Relaxed structures from a DFT study of these cases:
- interstitial Br in TiSi2 (Cmcm); Br takes a site of Si and pushes that atom out
- a neutral Si vacancy in TiSi2 (Cmcm); the lowest of the inequivalent Si sites
- Br trapped at a vacancy of Si in TiSi2 (Cmcm); the lowest of the inequivalent Si sites
- a neutral Ti vacancy in TiSi2 (Cmcm)
- Br trapped at a vacancy of Ti in TiSi2 (Cmcm)
- Br migration by the interstitial mechanism in TiSi2 (Cmcm); at rest Br takes a site of Si and pushes that atom out

They can include metastable forms, forms that only their symmetry keeps from distorting, and reference structures, such as a clean host or a free molecule. Many lattices were held, and may come from another functional. Learned potentials proposed many of the starting structures, and made any amorphous part.

A supercell (1 Br, 80 Si and 40 Ti atoms), relaxed in r2SCAN:
121
Lattice="-8.8213 6.7651 -7.1319 -8.8213 6.7651 7.1319 8.8213 6.7651 -7.1319" pbc="T T T"
Si -1.761 12.697 -11.599
Si -5.299 14.273 -9.911
Si -1.681 14.281 -9.881
Si -1.755 10.143 -9.814
Si -5.296 10.152 -9.815
Si 1.755 10.176 -9.774
Ti -3.533 12.131 -9.819
Ti 0.006 12.14 -9.805
Ti -7.14 14.918 -8.36
Ti -3.455 14.963 -8.357
Si -5.209 16.974 -8.245
Si -1.765 12.745 -8.055
Ti -5.292 8.161 -8.032
Ti -1.818 8.163 -7.981
Ti 1.744 8.167 -7.986
Ti 5.319 8.168 -7.989
Si -7.038 10.17 -8.029
Si -3.545 10.154 -8.038
Si -0.025 10.158 -8.008
Si 3.522 10.158 -7.983
Si -5.289 12.904 -7.991
Si -7.048 17.368 -6.724
Si 1.739 10.174 -6.252
Si -3.557 7.534 -6.236
Si -0.035 7.534 -6.242
Si 3.533 7.538 -6.244
Si 7.077 7.544 -6.236
Si -7.029 7.597 -6.219
Si -8.78 10.149 -6.237
Si -5.294 10.144 -6.242
Si -1.786 10.151 -6.247
Ti -7.064 12.096 -6.229
Ti -3.516 12.089 -6.24
Ti -0.044 12.157 -6.244
Si -8.883 14.185 -6.219
Si -1.832 14.35 -6.24
Si -4.248 14.5 -6.231
Ti -8.836 18.911 -6.226
Br -6.452 15.288 -6.139
Si -0.026 5.931 -4.48
Si 3.528 5.925 -4.494
Ti -8.786 8.162 -4.476
Ti -1.801 8.159 -4.483
Ti 1.748 8.166 -4.509
Ti 5.308 8.163 -4.484
Si -10.55 10.143 -4.494
Si -3.557 10.15 -4.458
Si -0.029 10.159 -4.493
Si 3.523 10.16 -4.514
Si -5.282 12.895 -4.474
Ti -10.585 14.926 -4.46
Si -7.034 5.982 -4.448
Si -3.526 5.975 -4.42
Ti -5.29 8.156 -4.44
Si -7.04 10.162 -4.439
Si -8.828 12.691 -4.412
Si -1.765 12.749 -4.426
Si -8.794 16.899 -4.436
Si -5.203 16.987 -4.267
Ti -3.432 14.955 -4.108
Ti -7.173 14.771 -4.015
Si -12.308 10.217 -2.798
Si 1.746 10.201 -2.788
Si 0.012 3.383 -2.664
Ti -1.756 5.389 -2.655
Ti 1.762 5.364 -2.709
Si -0.088 7.517 -2.747
Si -7.057 7.565 -2.662
Si -3.53 7.57 -2.661
Si -8.819 10.138 -2.676
Si -5.295 10.143 -2.66
Si -1.802 10.143 -2.715
Ti -10.601 12.138 -2.68
Ti -3.526 12.124 -2.655
Ti 0 12.144 -2.695
Ti -14.111 12.19 -2.75
Si -12.356 14.333 -2.684
Si -3.497 3.457 -2.568
Ti -5.291 5.42 -2.614
Ti -7.063 12.108 -2.616
Si -8.963 14.261 -2.56
Si -1.668 14.279 -2.592
Si -5.274 14.255 -2.545
Si -0.077 10.136 -0.989
Ti 0.042 1.398 -0.86
Si -1.726 3.386 -0.855
Si 0.014 5.949 -0.907
Si -7.078 5.991 -0.875
Si -3.521 5.997 -0.873
Ti -8.843 8.163 -0.895
Ti -5.3 8.167 -0.882
Ti -1.763 8.162 -0.884
Si -7.074 10.142 -0.883
Si -3.526 10.148 -0.883
Si -10.596 10.156 -0.925
Si -12.359 12.743 -0.917
Si -8.861 12.668 -0.851
Si -1.752 12.7 -0.87
Si -15.857 12.842 -0.912
Si -5.288 12.667 -0.843
Si -3.52 3.4 0.888
Ti -5.3 5.395 0.889
Ti -1.762 5.358 0.895
Si -7.083 7.584 0.887
Si -3.528 7.583 0.891
Si -12.366 10.052 0.899
Si -8.849 10.134 0.895
Si -5.299 10.143 0.894
Si -1.755 10.135 0.898
Ti -14.056 12.138 0.89
Ti -10.621 12.1 0.9
Ti -7.076 12.123 0.893
Ti -3.521 12.126 0.896
Si -7.078 6.001 2.654
Si -3.524 6.001 2.655
Ti -8.841 8.171 2.678
Ti -5.297 8.175 2.66
Si -3.527 10.149 2.673
Si -10.588 10.161 2.72
Si -7.071 10.152 2.667
Si -7.055 7.605 4.425

A supercell (1 Br, 80 Si and 40 Ti atoms), relaxed in r2SCAN:
121
Lattice="-8.8213 6.7651 -7.1319 -8.8213 6.7651 7.1319 8.8213 6.7651 -7.1319" pbc="T T T"
Si -1.719 12.717 -11.577
Si 1.765 9.936 -10.041
Si -1.818 10.093 -9.845
Si -5.294 10.154 -9.813
Ti -3.514 12.12 -9.811
Si -5.27 14.315 -9.803
Si -1.734 14.305 -9.82
Ti -0.018 11.974 -9.723
Ti -5.282 8.187 -8.052
Ti -1.82 8.102 -8.008
Ti 5.349 8.102 -8.008
Ti 1.764 8.205 -8.007
Si -0.274 10.017 -8.018
Si 3.803 10.017 -8.018
Si -7.057 10.187 -8.037
Si -3.546 10.153 -8.025
Si 1.764 11.011 -8.031
Si -5.278 12.733 -8.037
Si -1.767 12.752 -8.023
Ti -7.057 14.904 -8.034
Ti -3.501 14.919 -8.036
Si -5.284 16.893 -8.027
Si -7.057 7.936 -6.339
Ti 0.046 12.101 -6.301
Ti -7.057 12.173 -6.267
Si -8.849 14.316 -6.263
Si -5.265 14.316 -6.263
Si -7.057 16.837 -6.266
Ti -8.826 18.816 -6.257
Si -3.565 7.535 -6.222
Si 7.093 7.534 -6.222
Si -0.017 7.551 -6.223
Si 3.545 7.551 -6.223
Si -1.808 10.137 -6.189
Si -8.827 10.187 -6.248
Si -5.287 10.187 -6.248
Ti -3.517 12.143 -6.243
Si -1.748 14.311 -6.239
Si 1.764 10.048 -5.982
Si -0.021 5.974 -4.45
Si 3.549 5.974 -4.45
Ti -8.789 8.28 -4.466
Ti -5.323 8.281 -4.467
Si -7.057 10.282 -4.484
Si -8.839 12.743 -4.466
Si -5.274 12.743 -4.466
Si -1.726 12.722 -4.47
Ti -7.057 14.831 -4.507
Ti -10.613 14.896 -4.468
Ti -3.501 14.896 -4.468
Si -8.868 16.826 -4.495
Si -5.245 16.827 -4.495
Br -7.059 5.969 -4.372
Si -3.573 5.952 -4.445
Ti 1.764 8.13 -4.417
Ti -1.793 8.167 -4.448
Ti 5.322 8.167 -4.448
Si -0.044 10.149 -4.41
Si 3.573 10.149 -4.41
Si -10.569 10.174 -4.444
Si -3.545 10.174 -4.444
Si -3.475 3.327 -2.713
Si 0.001 3.389 -2.681
Ti -1.779 5.355 -2.679
Ti 1.764 5.383 -2.686
Si -3.559 7.54 -2.688
Si -0.023 7.55 -2.671
Si -12.33 10.153 -2.657
Si -8.837 10.245 -2.679
Si -5.276 10.245 -2.679
Si -1.784 10.153 -2.657
Ti -10.604 12.163 -2.675
Ti -7.057 12.193 -2.666
Ti -3.51 12.163 -2.675
Si -12.373 14.298 -2.687
Si -8.842 14.319 -2.674
Si -5.272 14.319 -2.674
Si -1.741 14.298 -2.687
Ti -5.274 5.209 -2.592
Si -7.056 8.321 -2.636
Si 1.764 10.143 -2.649
Ti -14.128 12.132 -2.649
Ti 0.014 12.131 -2.649
Si -7.057 6.48 -1.074
Ti -0.011 1.422 -0.92
Si -1.747 3.388 -0.894
Si -3.526 5.987 -0.891
Si -0.015 5.968 -0.905
Ti -8.851 8.245 -0.881
Ti -5.263 8.245 -0.881
Ti -1.791 8.154 -0.904
Si -0.009 10.128 -0.895
Si -10.586 10.181 -0.889
Si -3.528 10.181 -0.889
Si -7.057 10.26 -0.872
Si -12.372 12.741 -0.888
Si -1.742 12.741 -0.888
Si -8.83 12.759 -0.881
Si -5.284 12.759 -0.881
Si -15.879 12.836 -0.824
Ti -5.339 5.336 0.831
Si -3.485 3.372 0.942
Ti -1.775 5.378 0.889
Si -3.544 7.545 0.893
Si -7.057 7.615 0.935
Si -12.334 10.126 0.872
Si -1.78 10.126 0.872
Si -8.821 10.181 0.898
Si -5.293 10.181 0.898
Ti -14.11 12.051 0.875
Ti -10.603 12.135 0.897
Ti -3.511 12.134 0.897
Ti -7.057 12.169 0.911
Si -7.057 5.977 2.67
Si -3.566 5.957 2.662
Ti -8.818 8.169 2.67
Ti -5.296 8.169 2.67
Si -10.57 10.147 2.655
Si -3.544 10.147 2.655
Si -7.057 10.168 2.676
Si -7.057 7.546 4.445

A supercell (1 Br, 80 Si and 40 Ti atoms), relaxed in r2SCAN:
121
Lattice="-8.8213 6.7651 -7.1319 -8.8213 6.7651 7.1319 8.8213 6.7651 -7.1319" pbc="T T T"
Si -1.746 12.719 -11.624
Ti -3.493 12.114 -9.867
Si -1.66 14.292 -9.894
Si -5.286 10.13 -9.816
Si -1.768 10.146 -9.796
Ti 0.005 12.168 -9.799
Si -5.324 14.256 -9.822
Si 1.754 10.226 -9.744
Ti -3.41 14.945 -8.363
Ti -7.224 15.076 -8.286
Si -5.166 12.574 -8.096
Si -1.739 12.753 -8.063
Si -5.307 16.905 -8.083
Ti -5.273 8.128 -8.037
Ti -1.786 8.146 -8.001
Ti 1.747 8.168 -8.019
Ti 5.294 8.167 -8.019
Si -7.031 10.11 -8.027
Si -3.519 10.125 -8.045
Si -0.014 10.161 -8.011
Si 3.524 10.156 -8.001
Si -7.021 7.545 -6.24
Si -3.531 7.518 -6.24
Si -0.007 7.532 -6.24
Si 3.52 7.562 -6.24
Si 7.064 7.57 -6.24
Si -8.812 10.125 -6.24
Si -5.251 10.059 -6.24
Si -1.757 10.126 -6.24
Si 1.755 10.157 -6.24
Ti -6.965 11.957 -6.24
Ti -3.469 12.047 -6.24
Ti -0.025 12.142 -6.24
Br -6.356 14.29 -6.239
Si -1.764 14.339 -6.24
Si -8.968 14.412 -6.24
Si -4.135 14.483 -6.24
Si -7.11 17.025 -6.24
Ti -8.817 18.946 -6.24
Si -0.007 5.944 -4.467
Si -7.037 5.971 -4.454
Si 3.516 5.965 -4.484
Ti -8.781 8.148 -4.485
Ti -1.786 8.146 -4.479
Ti 1.747 8.168 -4.461
Ti 5.294 8.167 -4.461
Si -7.031 10.109 -4.452
Si -10.565 10.151 -4.474
Si -0.013 10.161 -4.469
Si 3.524 10.156 -4.479
Si -8.806 12.78 -4.469
Si -3.524 5.955 -4.443
Ti -5.273 8.128 -4.443
Si -3.519 10.125 -4.435
Si -5.166 12.575 -4.383
Si -1.739 12.752 -4.417
Ti -10.617 14.949 -4.438
Si -5.307 16.904 -4.396
Si -8.854 16.98 -4.434
Ti -7.225 15.076 -4.193
Ti -3.41 14.945 -4.117
Si 0.015 3.382 -2.652
Ti -1.755 5.386 -2.652
Ti 1.774 5.356 -2.668
Si -3.531 7.548 -2.671
Si -0.08 7.531 -2.734
Si -7.042 7.556 -2.672
Si -8.806 10.148 -2.696
Si -5.286 10.13 -2.663
Si -1.768 10.146 -2.684
Si -12.343 10.211 -2.737
Si 1.754 10.226 -2.736
Ti -7.048 12.122 -2.68
Ti -14.109 12.167 -2.7
Ti -10.577 12.151 -2.696
Ti 0.006 12.167 -2.681
Si -12.353 14.313 -2.677
Si -5.324 14.256 -2.658
Si -3.522 3.446 -2.61
Ti -5.288 5.402 -2.648
Ti -3.493 12.114 -2.613
Si -8.902 14.296 -2.614
Si -1.66 14.292 -2.586
Ti 0.04 1.383 -0.863
Si -1.744 3.386 -0.874
Si -7.06 5.992 -0.879
Si -3.523 5.988 -0.877
Si 0.016 6.015 -0.879
Ti -8.817 8.172 -0.905
Ti -5.295 8.165 -0.884
Ti -1.795 8.184 -0.91
Si -10.576 10.16 -0.933
Si -7.063 10.155 -0.896
Si -3.534 10.153 -0.88
Si -0.032 10.215 -0.913
Si -15.859 12.736 -0.894
Si -12.345 12.72 -0.905
Si -8.828 12.709 -0.88
Si -5.305 12.731 -0.864
Si -1.746 12.719 -0.856
Si -3.519 3.39 0.892
Ti -5.294 5.377 0.892
Ti -1.742 5.373 0.892
Si -7.067 7.574 0.892
Si -3.536 7.569 0.892
Si -12.369 10.063 0.892
Si -8.833 10.136 0.892
Si -5.304 10.148 0.892
Si -1.77 10.164 0.892
Ti -14.092 12.106 0.892
Ti -10.595 12.103 0.892
Ti -7.066 12.13 0.892
Ti -3.536 12.144 0.892
Si -7.06 5.992 2.662
Si -3.523 5.988 2.661
Ti -8.817 8.172 2.689
Ti -5.295 8.165 2.668
Si -10.576 10.16 2.717
Si -7.063 10.155 2.679
Si -3.534 10.153 2.664
Si -7.042 7.556 4.456

A supercell (1 Br, 80 Si and 40 Ti atoms), relaxed in r2SCAN:
121
Lattice="-8.8213 6.7651 -7.1319 -8.8213 6.7651 7.1319 8.8213 6.7651 -7.1319" pbc="T T T"
Si -1.757 12.804 -11.608
Ti -3.494 11.908 -10.057
Si -5.307 10.01 -9.871
Si -1.726 10.039 -9.847
Si 1.775 10.159 -9.809
Ti 0.009 12.11 -9.84
Si -5.223 14.182 -9.666
Si -1.862 14.215 -9.682
Si -5.263 11.804 -8.076
Si -1.66 12.019 -8.055
Si -3.548 13.223 -8.09
Ti -7.069 15.083 -8.051
Ti -5.317 8.092 -8.039
Ti -1.728 8.108 -8.026
Ti 1.803 8.138 -8.048
Ti 5.281 8.164 -8.046
Si -7.105 10.039 -8.02
Si -3.51 9.978 -8.034
Si 0.048 10.066 -8.023
Si 3.536 10.154 -8.031
Ti -3.559 15.45 -8.007
Si -5.362 17.157 -8.039
Si -1.886 14.209 -6.372
Si -8.781 14.338 -6.252
Br -5.367 14.403 -6.252
Si -7.102 7.563 -6.228
Si -3.519 7.551 -6.228
Si 0.053 7.553 -6.225
Si 3.546 7.576 -6.235
Si 7.024 7.588 -6.241
Si -5.317 9.984 -6.197
Si -1.743 10.043 -6.208
Si -8.835 10.127 -6.226
Si 1.779 10.132 -6.231
Ti -7.016 12.02 -6.223
Ti -0.006 12.093 -6.222
Si -7.077 17.041 -6.244
Ti -8.844 18.946 -6.241
Ti -3.533 11.883 -6.071
Si 3.526 6.019 -4.466
Si 0.009 10.138 -4.451
Si -8.781 12.743 -4.483
Si -1.784 12.789 -4.466
Ti -10.55 14.885 -4.486
Ti -7.057 15.023 -4.45
Ti -3.521 15.035 -4.465
Si -8.812 16.933 -4.474
Si -7.079 5.989 -4.444
Si -3.516 5.979 -4.43
Si 0.035 5.979 -4.437
Ti -5.311 8.106 -4.415
Ti -1.736 8.114 -4.429
Ti -8.865 8.154 -4.426
Ti 1.797 8.168 -4.422
Ti 5.285 8.197 -4.413
Si -3.526 10.02 -4.405
Si -7.08 10.1 -4.438
Si -10.59 10.173 -4.445
Si 3.529 10.181 -4.445
Si -5.296 17.032 -4.446
Si -5.307 12.354 -4.335
Si -3.521 3.407 -2.674
Si -0.008 3.369 -2.683
Ti 1.783 5.312 -2.676
Ti -5.304 5.399 -2.654
Ti -1.735 5.384 -2.651
Si -7.099 7.562 -2.655
Si 0.039 7.557 -2.663
Si -1.752 10.132 -2.666
Si -8.838 10.155 -2.669
Si 1.759 10.2 -2.688
Si -12.356 10.318 -2.709
Ti -3.51 12.097 -2.658
Ti -14.143 12.237 -2.713
Ti -10.551 12.217 -2.708
Ti -0.028 12.164 -2.697
Si -5.277 14.225 -2.744
Si -12.34 14.307 -2.699
Si -8.785 14.294 -2.683
Si -1.79 14.329 -2.683
Si -3.519 7.552 -2.649
Si -5.305 10.104 -2.646
Ti -7.068 12.113 -2.644
Ti -0.039 1.375 -0.896
Si -1.767 3.388 -0.891
Si -7.085 5.988 -0.887
Si -3.517 5.963 -0.887
Si 0.055 5.993 -0.88
Ti -5.307 8.146 -0.882
Ti -8.866 8.207 -0.887
Ti -1.735 8.168 -0.893
Si -7.072 10.144 -0.882
Si -3.525 10.128 -0.882
Si -0.004 10.202 -0.901
Si -10.532 10.327 -0.891
Si -12.341 12.74 -0.898
Si -8.794 12.742 -0.878
Si -15.919 12.76 -0.902
Si -5.282 12.753 -0.873
Si -1.781 12.76 -0.888
Si -3.528 3.386 0.895
Ti -5.304 5.369 0.879
Ti -1.736 5.37 0.88
Si -3.515 7.549 0.873
Si -7.102 7.563 0.879
Si -5.307 10.128 0.88
Si -1.745 10.143 0.878
Si -8.836 10.166 0.895
Si -12.348 10.365 0.945
Ti -7.043 12.137 0.901
Ti -3.531 12.118 0.906
Ti -10.554 12.229 0.921
Ti -14.139 12.263 0.917
Si -3.519 5.97 2.647
Ti -5.313 8.103 2.633
Ti -8.872 8.166 2.646
Si -3.521 10.028 2.605
Si -7.085 5.982 2.652
Si -7.074 10.13 2.659
Si -10.585 10.194 2.674
Si -7.104 7.562 4.431

A supercell (1 Br, 79 Si and 40 Ti atoms), relaxed in r2SCAN:
120
Lattice="-8.8213 6.7651 -7.1319 -8.8213 6.7651 7.1319 8.8213 6.7651 -7.1319" pbc="T T T"
Si -1.765 12.738 -11.583
Si -5.295 10.142 -9.806
Si -1.762 10.142 -9.806
Si 1.786 10.138 -9.806
Ti -3.529 12.129 -9.806
Ti 0.003 12.132 -9.806
Si -5.287 14.318 -9.806
Si -1.77 14.318 -9.806
Ti -5.298 8.157 -8.027
Ti -1.76 8.157 -8.027
Ti 1.757 8.156 -8.02
Ti 5.292 8.162 -7.982
Si -3.529 10.149 -8.025
Si -7.053 10.153 -8.025
Si -0.004 10.153 -8.025
Si -5.292 12.738 -8.029
Si -1.765 12.738 -8.029
Ti -7.062 14.927 -8.031
Ti -3.529 14.931 -8.019
Si -5.291 16.916 -8.031
Si 3.399 10.151 -7.886
Si -3.529 7.577 -6.257
Ti -3.529 12.116 -6.255
Si -7.102 16.908 -6.286
Si 3.528 7.547 -6.235
Si 7.058 7.547 -6.235
Si -7.061 7.555 -6.242
Si 0.004 7.556 -6.242
Si -8.776 10.143 -6.195
Si -5.292 10.138 -6.245
Si -1.765 10.138 -6.245
Si 1.719 10.143 -6.194
Ti -7.045 12.131 -6.239
Ti -0.012 12.13 -6.239
Si -8.818 14.32 -6.239
Si -5.293 14.312 -6.245
Si -1.764 14.312 -6.245
Ti -8.834 18.896 -6.242
Si -5.422 16.916 -4.594
Si -7.061 5.985 -4.457
Si -3.529 6.027 -4.475
Si 0.004 5.985 -4.457
Si 3.529 5.973 -4.451
Ti -5.292 8.157 -4.458
Ti -1.765 8.157 -4.458
Ti 5.293 8.166 -4.462
Si -3.529 10.148 -4.463
Si -8.813 12.742 -4.457
Si -5.282 12.729 -4.469
Si -1.774 12.729 -4.469
Ti -10.581 14.922 -4.453
Ti -7.065 14.921 -4.461
Ti -3.528 14.928 -4.497
Si -8.826 16.918 -4.456
Ti -8.816 8.162 -4.449
Ti 1.759 8.162 -4.449
Si -10.587 10.151 -4.45
Si -7.036 10.151 -4.437
Si -0.022 10.151 -4.437
Si 3.53 10.151 -4.45
Br -3.528 3.395 -2.673
Si -0.021 3.373 -2.674
Ti -5.322 5.373 -2.675
Ti -1.735 5.373 -2.675
Ti 1.762 5.367 -2.674
Si -7.069 7.566 -2.674
Si -3.529 7.574 -2.674
Si 0.012 7.566 -2.674
Si -8.822 10.149 -2.674
Si -5.277 10.137 -2.674
Si -1.78 10.137 -2.674
Si 1.765 10.149 -2.674
Si -12.35 10.15 -2.674
Ti -14.116 12.137 -2.674
Ti -10.583 12.137 -2.674
Ti -7.046 12.13 -2.674
Ti -3.529 12.119 -2.674
Ti -0.011 12.13 -2.674
Si -12.35 14.321 -2.674
Si -8.819 14.317 -2.674
Si -5.296 14.27 -2.674
Si -1.761 14.27 -2.674
Ti 0.008 1.391 -0.888
Si -7.061 5.985 -0.891
Si -3.529 6.027 -0.874
Si 0.004 5.984 -0.891
Ti -8.816 8.162 -0.9
Ti -5.292 8.157 -0.89
Ti -1.766 8.156 -0.89
Si -3.529 10.148 -0.885
Si -10.587 10.151 -0.899
Si -7.036 10.151 -0.912
Si -0.021 10.15 -0.912
Si -15.886 12.742 -0.891
Si -12.35 12.744 -0.895
Si -8.813 12.742 -0.891
Si -5.282 12.729 -0.879
Si -1.775 12.729 -0.879
Si -1.635 3.386 -0.754
Si -8.776 10.143 0.846
Si -3.529 3.392 0.874
Ti -5.299 5.376 0.904
Ti -1.758 5.376 0.904
Si -7.061 7.555 0.893
Si -3.529 7.577 0.909
Si -5.292 10.138 0.897
Si -1.765 10.138 0.897
Si -12.35 10.157 0.91
Ti -14.12 12.142 0.879
Ti -10.579 12.142 0.879
Ti -7.045 12.13 0.89
Ti -3.529 12.115 0.907
Si -10.456 10.151 2.537
Si -7.065 5.976 2.674
Si -3.528 5.979 2.679
Ti -8.814 8.156 2.671
Ti -5.298 8.157 2.678
Si -3.529 10.149 2.677
Si -7.053 10.153 2.676
Si -7.059 7.552 4.458

A supercell (1 Br, 80 Si and 39 Ti atoms), relaxed in r2SCAN:
120
Lattice="-8.8213 6.7651 -7.1319 -8.8213 6.7651 7.1319 8.8213 6.7651 -7.1319" pbc="T T T"
Si -1.761 12.744 -11.594
Si 1.5 9.968 -9.808
Si -5.293 10.146 -9.806
Si -1.764 10.139 -9.806
Ti -3.523 12.129 -9.806
Ti -0.019 12.123 -9.806
Si -5.292 14.31 -9.806
Si -1.751 14.313 -9.806
Ti -5.293 8.163 -8.023
Ti -1.773 8.167 -8.02
Ti 1.752 8.171 -8
Ti 5.305 8.17 -7.999
Si -7.051 10.157 -8.023
Si -3.534 10.157 -8.024
Si -0.041 10.176 -7.96
Si -5.293 12.729 -8.031
Si -1.761 12.744 -8.018
Ti -7.071 14.919 -8.042
Ti -3.514 14.919 -8.042
Si -5.292 16.894 -8.037
Si 3.528 10.013 -7.734
Si -5.293 14.318 -6.261
Si -7.118 16.921 -6.304
Ti -8.839 18.913 -6.265
Si -7.065 7.547 -6.248
Si -3.52 7.548 -6.248
Si -0.01 7.559 -6.235
Si 3.529 7.552 -6.219
Si 7.068 7.559 -6.235
Si -8.795 10.144 -6.221
Si -5.293 10.144 -6.237
Si -1.789 10.144 -6.221
Si 1.702 10.157 -6.176
Ti -7.051 12.144 -6.24
Ti -3.534 12.143 -6.24
Ti -0.018 12.148 -6.215
Si -8.832 14.324 -6.245
Si -1.753 14.324 -6.246
Si -5.293 16.778 -4.744
Si -7.041 5.982 -4.481
Si -3.544 5.983 -4.482
Si -0.003 5.98 -4.462
Ti -8.818 8.169 -4.451
Ti -5.292 8.164 -4.474
Ti -1.766 8.169 -4.451
Si -7.045 10.151 -4.45
Si -3.54 10.151 -4.45
Si -8.813 12.747 -4.454
Si -5.293 12.748 -4.457
Si -1.772 12.747 -4.454
Ti -10.594 14.932 -4.46
Ti -7.069 14.936 -4.48
Ti -3.516 14.936 -4.481
Si -8.863 16.941 -4.521
Si 3.529 5.963 -4.449
Ti 1.751 8.154 -4.438
Ti 5.307 8.154 -4.439
Si -10.558 10.144 -4.432
Si -0.027 10.144 -4.432
Si 3.529 10.129 -4.444
Si -3.262 3.199 -2.676
Si 0.001 3.374 -2.674
Br -5.288 4.585 -2.672
Ti -1.744 5.359 -2.674
Ti 1.759 5.364 -2.674
Si -7.041 7.492 -2.674
Si -3.544 7.493 -2.674
Si -0.013 7.548 -2.674
Si -12.343 10.146 -2.674
Si -8.799 10.148 -2.674
Si -5.292 10.137 -2.674
Si -1.786 10.148 -2.674
Si 1.759 10.146 -2.674
Ti -14.114 12.129 -2.674
Ti -10.572 12.139 -2.674
Ti -7.048 12.144 -2.674
Ti -3.537 12.144 -2.674
Ti -0.013 12.139 -2.674
Si -12.352 14.334 -2.674
Si -8.833 14.319 -2.674
Si -5.292 14.328 -2.674
Si -1.752 14.318 -2.674
Ti 0.009 1.402 -0.888
Si -7.04 5.983 -0.867
Si -3.544 5.985 -0.867
Si -0.002 5.98 -0.886
Ti -8.819 8.169 -0.898
Ti -5.292 8.164 -0.874
Ti -1.766 8.169 -0.898
Si -10.558 10.144 -0.917
Si -0.027 10.144 -0.917
Si -7.045 10.151 -0.898
Si -3.54 10.151 -0.898
Si -8.813 12.747 -0.895
Si -5.293 12.748 -0.891
Si -1.772 12.746 -0.894
Si -15.886 12.754 -0.906
Si -12.341 12.754 -0.906
Si -1.723 3.411 -0.828
Si -12.288 10.156 0.828
Ti -14.114 12.115 0.832
Ti -1.746 5.383 0.917
Si -7.065 7.548 0.899
Si -3.52 7.548 0.9
Si -8.795 10.143 0.872
Si -5.293 10.143 0.888
Si -1.79 10.143 0.872
Ti -10.567 12.148 0.867
Ti -7.051 12.143 0.891
Ti -3.534 12.143 0.891
Si -3.466 3.392 0.955
Ti -5.293 5.349 0.952
Si -10.544 10.176 2.611
Si -7.065 5.989 2.69
Si -3.52 5.989 2.69
Ti -8.812 8.167 2.671
Ti -5.293 8.163 2.675
Si -7.051 10.157 2.675
Si -3.534 10.157 2.675
Si -7.055 7.568 4.458
